Computed values

clean Cu(100), ordered monolayer of the carboxylic acid C13H26O2 (R-COOH → RCOO* + ½ H2, R = dodecyl), 3.94 molecules per nm², 1 per cell / rev-vdW-DF2 (remark: this kind of calculation missed its lab check; such changes were mostly too negative) / change in work function on coating: -0.90 eV
hydroxylated α-Al2O3(0001) (15.3 bridging OH/nm²), ordered monolayer of the silanetriol C18H40O3Si (O-H* + R-Si(OH)3 → O-Si(OH)2R* + H2O, R = octadecyl), 3.41 molecules per nm², 2 per cell / r²SCAN+rVV10 on rev-vdW-DF2 geometries (remark: this kind of calculation missed its lab check; such changes were mostly too negative; the silanes aren't cross-linked) / change in work function on coating (the step in the vacuum level, with no band bending): 1.05 eV